a-SiO₂ with an OH site density of 4.1 sites/nm², MoO2Cl2 adsorbed on a full inhibitor layer of aniline (bound by aniline + OH* → C6H6N* + H2O; 3.4 per nm²), 1.45 nm² supercell, gas pressure 10 Pa | transition-state theory on optB88-vdW//r²SCAN+rVV10 (remark: not checked against measurements; one patch of a glass that a learned potential made; the slab has a lower form; with estimated vibrations) | lg θ_eq for molecular adsorption at 400 °C, with no reactions considered: -8.1